Q: What does PBEsol+U+V give for infinite-layer CuSrO2 (P4/mmm, no. 123) (element: Cu)?
A: The mean U_LR is 9.81 eV, the average metal–ligand intersite Hubbard V from linear response is 1.25 eV and the d character of the VBM (PBEsol+U+V) is 4 %.

Task: estimate the PBEsol+U+V result for AlFeLi2O4 (C2221, no. 20) (element: Fe).
Answer: mean U_LR 5.66 eV, average metal–ligand intersite Hubbard V from linear response 1.30 eV and d character of the VBM (PBEsol+U+V) 12 %

Task: estimate the PBEsol+U+V result for CuLuO3 (Pnma, no. 62) (element: Cu).
Answer: mean U_LR 11.97 eV, average metal–ligand intersite Hubbard V from linear response 0.89 eV and d character of the VBM (PBEsol+U+V) 2 %

Task: estimate the PBEsol+U+V result for WMn3O6 (R-3, no. 148) (element: W).
Answer: mean U_LR 3.81 eV, average metal–ligand intersite Hubbard V from linear response 0.93 eV and d character of the VBM (PBEsol+U+V) 25 %

Task: estimate the PBEsol+U+V result for VIn3O6 (R-3, no. 148) (element: V).
Answer: mean U_LR 6.04 eV, average metal–ligand intersite Hubbard V from linear response 1.01 eV and d character of the VBM (PBEsol+U+V) 41 %

Q: What does PBEsol+U+V give for IrSr2NaO6 (P21/c, no. 14) (element: Ir)?
A: The mean U_LR is 5.02 eV, the average metal–ligand intersite Hubbard V from linear response is 1.25 eV and the d character of the VBM (PBEsol+U+V) is 16 %.

Task: estimate the PBEsol+U+V result for wolframite-type MoMnO4 (P2/c, no. 13) (element: Mn).
Answer: mean U_LR 7.50 eV, average metal–ligand intersite Hubbard V from linear response 1.17 eV and d character of the VBM (PBEsol+U+V) 23 %

Q: What does PBEsol+U+V give for Sr4Ca3Co4SnP8O32 (P1, no. 1) (element: Co)?
A: The mean U_LR is 7.65 eV, the average metal–ligand intersite Hubbard V from linear response is 0.95 eV and the d character of the VBM (PBEsol+U+V) is 1 %.

Task: estimate the PBEsol+U+V result for V8O15 (P-1) (element: V).
Answer: mean U_LR 6.71 eV, average metal–ligand intersite Hubbard V from linear response 1.35 eV and d character of the VBM (PBEsol+U+V) 43 %